Computed values

Q: What does DFT (LDA) give for SnTiCa2O6 (I4/m) (remark: without LO-TO splitting)?
A: The highest Γ-point phonon frequency is 822 cm⁻¹.

Task: estimate the DFT-PBEsol result for InCu2ScO4 (P-3m1) (remark: doubtful).
Answer: directional harmonic mean hole mass ⟨1/m_h*⟩⁻¹ 2.342 m0

Q: What does DFT-PBEsol give for WGe2 (I4/mmm) (+1.5% [001] uniaxial strain, lateral dimensions fixed)?
A: The density of states N(E) averaged over approximately E_F ± 0.2 eV is 0.310 states/eV per atom, the mean Fermi speed is 4.782 10⁵ m/s, the E_strain is 3.642 meV/atom and the uniaxial stress σ (positive in tension) is 5.259 GPa.

Q: What does DFT-PBEsol give for Hf2PbBaO6 (P4/mmm)?
A: The electron effective mass m* is 0.65 m0.

Q: What does DFT-PBE give for a sheet of Sn2MgO3 (+2% uniaxial strain along the shortest lattice vector)?
A: The E_vac − E_CBM is 2.5 eV.

Q: What does optB88-vdW give for MoTiC (P3m1)?
A: The density of states N(E) averaged over approximately E_F ± 0.2 eV is 0.629 states/eV per atom and the mean Fermi speed is 2.060 10⁵ m/s.

Task: estimate the DFT-PBEsol result for Co3Pt2PdO6 (C2/m) (pressurized to 16 GPa).
Answer: volume per atom 10 Å³/atom

Task: estimate the GW (G0W0 from PBE) result for cubic GaP (pressurized to 3 GPa).
Answer: calculated band gap 2.1 eV
Measurements on GaP (F-43m) find a band gap of 2.25 eV (p-type).